Calculated properties

Calculations on a neutral Al atom on Ge's site in clean germanium (111) surface with a 2×2 array of adatoms (1.66 nm² supercell) with HSE06-D3(BJ)//r2SCAN+rVV10 (remark: r2SCAN+rVV10 missed its lab check; may include the trapping of the dopant's carrier) yield an adatom-site segregation energy from layer 6, negative if favorable of -0.22 eV, a segregation energy L6 → L1 (under adatom), negative = favourable of -0.11 eV, a segregation energy from layer 6 to a threefold site in the outermost layer, negative if favored of 0.24 eV, a 6th-to-2nd-layer segregation energy, negative when segregation is favoured of -0.23 eV and a ΔE_seg(L6→L3), negative for favourable segregation of -0.17 eV. With HSE06-D3(BJ)//r2SCAN+rVV10, we obtain for a neutral Sb atom on Ge's site in clean Ge(111)-2×2 with adatoms (1.66 nm² cell) (remark: r2SCAN+rVV10 missed its lab check) an adatom-site segregation energy from layer 6, negative if favorable of -0.93 eV, a segregation energy L6 → L1 (under adatom), negative = favourable of -0.87 eV, a segregation energy from layer 6 to a threefold site in the outermost layer, negative if favored of -1.04 eV and a ΔE_seg(L6→L3), negative for favourable segregation of -0.31 eV.